Task: estimate the GW (G0W0@r2SCAN) result for CuAu-ordered AlAs2In.
Answer: calculated band gap 1.72 eV